DFT results

r2SCAN+rVV10 predicts that the reaction N-H* + As(NMe2)3 → N-As(NMe2)2* + HNMe2 (first ligand exchange) on β-Si3N4(0001) with 6.0 NH2 and 6.0 NH per nm² (1.50 nm² cell) (remark: this method missed its lab check on barriers) has an E(TS) − E(adsorbed reactants) of 1.31 eV, an E_TS relative to the separated reactants of 0.66 eV and a reverse barrier from the adsorbed products of 0.12 eV. RPBE//r2SCAN+rVV10 gives the reaction O-Co(C5H5)* + H2O2 → O-Co(OOH)* + CpH (co-reactant's ligand exchange; following O-H* + CoCp2 → O-Co(C5H5)* + CpH; the grafted Co is bonded to one O and one OH of the surface) on α-cristobalite SiO2(101) terminated by 4.9 non-geminal single silanol groups per nm² (1.63 nm² surface cell) (remark: r2SCAN+rVV10 missed its lab check on barriers; a lower path may exist; a spin crossing wasn't calculated; the reference surface isn't in its lowest form; the reference surface relaxed to a lower form; the surface rearranged as it relaxed) a surface reaction barrier from the adsorbed reactant, E_act of 1.15 eV, a transition state energy with respect to the isolated reactants of 0.54 eV, a reverse barrier from the adsorbed products of 0.77 eV and an overall energy barrier including desorption (largest rise from any state to a later one) of 1.15 eV. rev-vdW-DF2//r2SCAN+rVV10 gives the reaction SiH2Cl* → SiHCl* + H* (decomposition of an adsorbed fragment; the group's H moves to a surface Si atom that is three or more bonds from its site, and its Si atom bonds to a surface Si atom that is two bonds from its site) at the two atoms of one dimer (Si-SiH2Cl and Si-Cl) on otherwise clean Si(001)-2×1 with an in-plane strain of −1.5% (2.29 nm² surface cell) (remark: r2SCAN+rVV10 missed its lab check on barriers; a bare dimer is flat rather than buckled in some state; a spin crossing wasn't calculated; the reference surface relaxed to a lower form) an activation energy of 1.08 eV and a barrier for the reverse reaction of 1.27 eV. r2SCAN+rVV10 predicts that the reaction Cl* + H* → HCl(g) (recombinative desorption) at the two atoms of one dimer (Ga-Cl and As-H) on otherwise clean GaAs(001) surface in its c(4×4)α reconstruction (middle dimer in its block, cell area 1.28 nm²) (remark: this method missed its lab check on barriers) has an activation energy of 1.08 eV, a reverse barrier from the adsorbed products of 0.26 eV and an overall energy barrier including desorption (largest rise from any state to a later one) of 1.12 eV. RPBE//r2SCAN+rVV10 gives the reaction OH* + H* → H2O(g) (recombinative desorption) at an adatom and the nearest rest atom (N-H and Al-OH) on otherwise H-terminated AlN(0001)-(2×2) with N adatoms (1.00 nm² surface cell) (remark: r2SCAN+rVV10 missed its lab check on barriers; the saddle may be that of another motion) an activation energy of 2.76 eV. rev-vdW-DF2//r2SCAN+rVV10 gives the etch step (*Cl)(*PCl)GaCl2 → the surface without it + GaCl3(g) (GaCl3 leaving; once the site has reacted with 3 Cl2) on clean GaP(110) (1.25 nm² surface cell) (remark: not checked against measurements; no saddle was found) an activation energy of 1.03 eV and an overall barrier including desorption (largest rise from any state to a later one) of 1.03 eV. RPBE//r2SCAN+rVV10 gives the reaction O-H* + TiCl4 → O-TiCl3* + HCl (first ligand exchange) on hydroxylated monoclinic-phase HfO2(-111) at 2.3 terminal OH, 2.3 bridging OH and 2.3 H2O per nm² (1.31 nm² supercell) (remark: r2SCAN+rVV10 missed its lab check on barriers; a lower path may exist; other bonds change too) an E(TS) − E(adsorbed reactants) of 0.50 eV, an E_TS relative to the separated reactants of 0.66 eV, a ΔE‡_rev (from an intermediate) of 0.74 eV and an overall energy barrier including desorption (largest rise from any state to a subsequent one) of 0.66 eV. HSE06-D3(BJ)//r2SCAN+rVV10 predicts that the ligand transfer F* + AlCl(CH3)2 → Cl* + AlF(CH3)2, which hands Cl to a top La atom (originally bonded to 9 F; already with 1 Cl in place of as many F) on LaF3(0001) (1.33 nm² cell) (remark: r2SCAN+rVV10 missed its lab check on barriers; a higher saddle may lie on the way; a lower path may exist; other bonds change too; the products lie above the transition state; the saddle covers only part of the step; the saddle may be that of another motion) has a forward activation barrier starting from the adsorbed reactant of 0.36 eV and a TS energy relative to separated reactants of -1.60 eV. RPBE//r2SCAN+rVV10 gives the ligand transfer F* + SiCl4 → Cl* + SiFCl3, which hands Cl to the added Ga atom (originally bonded to 6 F) on GaF3(01-12) + 1 GaF3 unit (2.01 nm² surface cell) (remark: r2SCAN+rVV10 missed its lab check on barriers; the barrier may be largely the molecule's release from another site) a forward activation barrier starting from the adsorbed reactant of 0.85 eV, a TS energy relative to separated reactants of 1.31 eV and a reverse barrier from the adsorbed products of 0.38 eV. HSE06-D3(BJ)//r2SCAN+rVV10 predicts that the reaction BCl3(g) → BCl2* + Cl* (dissociative adsorption; BCl2 goes to the Ge rest atom and Cl to the Ge adatom) at an adatom and the nearest rest atom (bare Ge and bare Ge) on clean germanium (111) surface with a 2×2 array of adatoms (1.66 nm² surface cell) (remark: r2SCAN+rVV10 missed its lab check on barriers) has a surface reaction barrier from the adsorbed reactant, E_act of 0.44 eV, a transition state energy with respect to the isolated reactants of -0.74 eV and a barrier for the reverse reaction of 0.42 eV. HSE06-D3(BJ)//r2SCAN+rVV10 gives the etch step (*Ge)(*Si)(*SiH)Ge(OH) + H2O(g) + H2O(g) → (*Ge)(*Si)Ge(OH)2 + *SiH2 + H2O(g) (H2O breaking the Ge-Si dimer bond, with a second H2O as the proton's relay) on H-terminated Si0.5Ge0.5(100)-(2×1) with one H per dimer atom (initial Ge coordination: O 1.81, Si 2.40, Si 2.48, Ge 2.45 Å, 2.48 Å bond broken, cell area 1.22 nm²) (remark: r2SCAN+rVV10 missed its lab check on barriers; a higher saddle may lie on the way; a lower path may exist; one random arrangement of the alloy; the saddle covers only part of the step) an E(TS) − E(adsorbed reactants) of 1.51 eV, a barrier height relative to the separated reactants of 0.60 eV and a reverse barrier from the adsorbed products of 1.24 eV. HSE06-D3(BJ)//r2SCAN+rVV10 with a ωB97M-V cluster correction predicts that the etch step (*Si)CH3 + *Si-H → *Si-*Si + CH4(g) (CH4 leaving, with a neighbour's H; once the site has reacted with 2 H2) on 4H-SiC(000-1) surface with each topmost C atom terminated by one H atom (0.98 nm² surface cell) (remark: r2SCAN+rVV10 missed its lab check on barriers; on the hexagonally stacked one of this polytype's two terraces) has an activation energy of 1.74 eV. HSE06-D3(BJ)//r2SCAN+rVV10 gives the etch step (*C)3CH + NF2(g) → (*C)3C• + NHF2(g) (NF2• taking H) on diamond(111) with one H on each top C atom (0.88 nm² surface cell) (remark: this method missed its lab check on barriers; a state is metallic, and so sensitive to the k-mesh; its electronic state is in doubt; semilocal DFT tends to lower or remove radicals' barriers) an E(TS) − E(adsorbed reactants) of 1.02 eV and an overall energy barrier (largest increase from any state to a subsequent one, including desorption) of 1.24 eV. ωB97M-V//r2SCAN+rVV10 gives the ligand transfer F* + MoO2Cl2 → Cl* + MoO2FCl, which hands Cl to a top Zn atom (originally bonded to 4 F and 1 O) on F-terminated wurtzite ZnO(10-10) with 11.9 F/nm² (1.34 nm² surface cell) (remark: r2SCAN+rVV10 missed its lab check on barriers; a lower path may exist; other bonds change too; the surface is metastable, as it has a lower form) a forward activation barrier starting from the adsorbed reactant of 0.37 eV, a TS energy relative to separated reactants of -0.52 eV and a reverse barrier from the adsorbed products of 0.01 eV. r2SCAN on r2SCAN+rVV10 geometries gives the reaction Na-O + NH3 → Na-NH2 + H-O of one molecule with one Na-O bond in non-crystalline Na2Si2O5 (one representative site: d(Na–O) = 2.28 Å, attacked Na neighbors 5 O, leaving O neighbors 1 Si + 3 Na, ∠Na–O–X = 86°, 99°, 134° from this bond) (remark: barely checked against measurements; a learned potential made the glass; other bonds change too; probably about 0.2 eV too low, to judge by coupled cluster on molecules; the search is unsure in glasses with a metal; includes the molecule's move from another atom, where it may react more easily) a reaction barrier measured from the molecule's most stable state beside the bond of 1.60 eV. r2SCAN+rVV10 predicts that the reaction O-H* + CoCp(CO)2 → O-Co(CO)2* + CpH (first ligand exchange) on hydroxylated α-Al2O3(0001) with 15.3 bridging OH/nm² (1.37 nm² surface cell) (remark: this method missed its lab check on barriers) has a surface reaction barrier from the adsorbed reactant, E_act of 2.66 eV, a transition state energy with respect to the isolated reactants of 1.84 eV and a reverse barrier from the adsorbed products of 0.16 eV.